Formula & Case & Functional & Remark & Result \\
\hline
hydroxylated monoclinic HfO2(-111), with 2.3 terminal OH and 2.3 bridging OH per nm² & N atom (bonded to 2 C and Hf; one of 4 alike) of intact adsorbed Hf(NEt2)4, coverage 0.57 per nm² & PBEsol ΔSCF on r²SCAN+rVV10 geometries & its lab check passed, but had no case like this; at best metastable, as a reacted form is lower & N 1s core ionization energy (relative to the vacuum level of the surface with no adsorbate, calibrated using one experimental peak) 402.12 eV \\
pristine GaN (10-10) facet & surface N atom (bonded to 3 Ga, and to Si of the adsorbate; 0.1 Å above the adsorbate-free surface's top heavy atom) beside reacted SiHMe3 (split into C2H7Si (on N) and CH3 (on Ga)), surface coverage 1.01 nm⁻² & r²SCAN ΔSCF on r²SCAN+rVV10 geometries & its lab check passed, but had no case like this; other products may be lower & N 1s core ionization energy (relative to the vacuum level of the surface with no adsorbate, calibrated using one experimental peak) 402.36 eV; N 1s binding energy shift relative to the substrate peak 0.57 eV; N 1s BE shift from the substrate line (initial-state part only) 0.24 eV; N 1s XPS shift due to final-state effects, measured from the substrate's own peak 0.33 eV \\
bare Si(100), with buckled dimers (p(2×2)) & N atom (in C6H18N3Ti; bonded to 2 C and Ti, and to Si of the surface) of the adsorbed product of the step Ti(NMe2)4 → Ti(NMe2)3* + NMe2*, coverage 0.85 per nm² & HSE06 ΔSCF on r²SCAN+rVV10 geometries & its lab check passed, but had no case like this; the product may have lower forms & N 1s core ionization energy (relative to the vacuum level of the surface with no adsorbate, calibrated using one experimental peak) 404.67 eV \\
α-cristobalite SiO$_2$(101) slab carrying 4.9 NH$_2$ per nm² of surface & surface N atom (bonded to H, and to C of the adsorbate; 2.0 Å above the adsorbate-free surface's top heavy atom) beside reacted CO (turned into CH2NO (with NH2 from the slab, on Si)), surface coverage 0.61 nm⁻² & HSE06 ΔSCF on r²SCAN+rVV10 geometries & its lab check passed, but had no case like this; one of several forms of this termination; the surface is metastable, as it has a lower form; other products may be lower; less sure, as electrons probably drifted into a level that the hole pulls down & N 1s core ionization energy (relative to the vacuum level of the surface with no adsorbate, calibrated using one experimental peak) 403.06 eV \\
non-crystalline HfO$_2$ layer over a non-crystalline In$_2$O$_3$ underlayer & added N atom (bonded to 2 In at 2.05 to 2.08 Å and 2 Hf at 2.08 to 2.16 Å; 0.2 Å into the amorphous In2O3 from the interface) at an O vacancy with 2 N in place of 2 O beside it (charge +5; spin moment 1 μB; 0.7 Å into the amorphous In2O3 from the interface) in a stack & HSE06 ΔSCF & atoms' shifts narrowly missed their lab check; one small model of the interface; the mean of any spin-split line; includes a wider rearrangement of the stack; an unsure alignment; atoms move off their sites; the defect has rebonded away from its first site & N 1s BE vs. amorphous In$_2$O$_3$ VBM (calibrated to one measured line) 393.60 eV \\
surface-hydroxylated anatase TiO$_2$(001) (4.7 OH_t/nm²) & N atom (in C2H8N, which has no bond to the surface; bonded to 2 H and 2 C; donating 2 H bonds to O) of reacted HNMe2 (turned into C2H8N (with H from the slab, with no bond to the surface)), surface coverage 0.78 nm⁻² & r²SCAN ΔSCF on r²SCAN+rVV10 geometries & the real surface's full reconstruction is left out; other products may be lower & N 1s core ionization energy (relative to the vacuum level of the surface with no adsorbate, calibrated using one experimental peak) 407.10 eV \\
Ru(0001) with one fcc-bound H atom per top-layer Ru atom & N atom (bonded to 2 H and C, and to Ru of the surface) of intact adsorbed MeNH2, surface coverage 0.99 nm⁻² & RPBE ΔSCF on r²SCAN+rVV10 geometries & its lab check passed, but had no case like this & E$_B$(N 1s) (E$_F$ = 0, calibrated to one experimental line) 399.63 eV \\
a-InGaZnO$_4$ with OH coverage of 6.9 nm⁻² & N atom (in C12H33HfN4; bonded to 2 C and Hf; one of 2 alike) of reacted Hf(NEtMe)4 (turned into C12H33HfN4 (with H from the slab, on Ga and O)), surface coverage 0.43 nm⁻² & HSE06 ΔSCF on r²SCAN+rVV10 geometries & its lab check passed, but had no case like this; one small patch, and a learned potential made the glass; the surface is metastable, as it has a lower form; other products may be lower & N 1s core ionization energy (relative to the vacuum level of the surface with no adsorbate, calibrated using one experimental peak) 402.08 eV \\
(-111)-oriented monoclinic ZrO$_2$ after surface hydroxylation (4.5 × 10¹⁴ OH/cm² in bridging sites) & N atom (bonded to H and 2 C) of intact adsorbed imidazole, surface coverage 0.75 nm⁻² & r²SCAN ΔSCF on r²SCAN+rVV10 geometries & its lab check passed, but had no case like this & N 1s core ionization energy (relative to the vacuum level of the surface with no adsorbate, calibrated using one experimental peak) 406.57 eV \\
uncovered (111) face of In$_2$O$_3$ in its bixbyite form & N atom (bonded to 2 C, and to In of the surface) of intact adsorbed pyridine, surface coverage 0.56 nm⁻² & HSE06 ΔSCF on r²SCAN+rVV10 geometries & - & N 1s core ionization energy (relative to the vacuum level of the surface with no adsorbate, calibrated using one experimental peak) 405.24 eV \\
clean β-Si$_3$N$_4$(0001) surface & surface N atom (bonded to 2 Si, and to C of the adsorbate; 0.3 Å below the adsorbate-free surface's top heavy atom; one of 2 alike) beside intact adsorbed hexafluoroacetylacetone (enol), surface coverage 0.67 nm⁻² & HSE06 ΔSCF on r²SCAN+rVV10 geometries & its lab check passed, but had no case like this; the surface is metastable, as it has a lower form; at best metastable, as a reacted form is lower & N 1s core ionization energy (relative to the vacuum level of the surface with no adsorbate, calibrated using one experimental peak) 403.63 eV; N 1s binding energy shift relative to the substrate peak 0.97 eV \\
(110) surface of molybdenum with a 2×1 superstructure of oxygen in threefold hollows at half-monolayer coverage & N atom (in C9H24HfN3; bonded to 2 C and Hf, and to Mo of the surface) of reacted Hf(NEtMe)4 (split into C9H24HfN3 (on Mo and O) and C3H8N (on Mo)), surface coverage 0.55 nm⁻² & PBEsol ΔSCF on r²SCAN+rVV10 geometries & its lab check passed, but had no case like this; other products may be lower & E$_B$(N 1s) (E$_F$ = 0, calibrated to one experimental line) 398.26 eV \\
pristine TiN (100) facet & surface N atom (bonded to 5 Ti, and to B of the adsorbate; 0.1 Å below the adsorbate-free surface's top heavy atom) beside the adsorbed product of the step BH3 → BH2* + H*, surface coverage 0.86 nm⁻² & PBEsol ΔSCF on r²SCAN+rVV10 geometries & its lab check passed, but had no case like this; the product may have lower forms & E$_B$(N 1s) (E$_F$ = 0, calibrated to one experimental line) 397.98 eV; N 1s binding energy shift relative to the substrate peak 0.55 eV \\
hydroxylated hexagonal La2O3(0001), with 10.0 OH per nm² & N atom (in C9H24HfN3; bonded to 2 C and Hf; accepting an H bond from O; one of 3 alike) of the adsorbed product of the step O-H* + Hf(NEtMe)4 → O-Hf(NEtMe)3* + HNEtMe, coverage 0.83 per nm² & HSE06 ΔSCF on r²SCAN+rVV10 geometries & its lab check passed, but had no case like this; one of several forms of this termination; the surface is metastable, as it has a lower form; the product may have lower forms; a little less sure, as it converged slowly & N 1s core ionization energy (relative to the vacuum level of the surface with no adsorbate, calibrated using one experimental peak) 401.29 eV \\
nitrided SiO2 on the polar faces of 4H-SiC & N atom (bonded to 1 H at 1.03 Å and 3 Si at 1.91 to 1.95 Å; bonded to the added H; 0.8 Å into the 4H-SiC from the interface at the C face (000-1) of 4H-SiC) at interstitial H (charge +1; 0.2 Å into the amorphous SiO2 from the interface at the C face (000-1) of 4H-SiC) in a stack & r²SCAN ΔSCF on HSE06 geometries & atoms' shifts narrowly missed their lab check; one small model of the interface & N 1s BE (vs. 4H-SiC VBM, calibrated to one measured line) 399.41 eV \\
non-crystalline Al$_2$O$_3$ layer over a non-crystalline InGa$_3$Zn$_2$O$_8$ underlayer & added N atom (bonded to 1 H at 1.01 Å and 3 Al at 1.81 to 1.94 Å; 0.8 Å into the amorphous Al2O3 from the interface) at an O vacancy with added NH (charge 0; 0.6 Å into the amorphous Al2O3 from the interface) in a stack & PBEsol ΔSCF on HSE06 geometries & atoms' shifts narrowly missed their lab check; one small model of the interface; includes a wider rearrangement of the stack & core-level N 1s binding energy (on a scale that puts the mean O 1s line of the amorphous Al2O3 at 531 eV, calibrated to one measured line of each element) 397.24 eV \\